DFT results

Ti3Co2Ga3 (P31m), neutral Co vacancy, 24-atom cell by vdW-DF2 → density of states within about 0.4 eV of the Fermi energy 0.694 states/eV per atom
rhombohedral Cu-Al compound Cu2Al5 (R-3m), neutral Al-on-Cu antisite (Al_Cu), 49-site supercell by HSE06 → density of states within about 0.4 eV of the Fermi energy 0.289 states/eV per atom
Ba2Ag4SbAs3 (P-4m2), neutral As vacancy (4-fold site), 30-atom cell by HSE12s (remark: doubtful: the average over energy may be far from the value at the Fermi level itself, and can even change the other way) → density of states within about 0.4 eV of the Fermi energy 0.237 states/eV per atom
triclinic In6Ga2Te6SeS (P1) by LDA → density of states within about 0.4 eV of the Fermi energy 0.403 states/eV per atom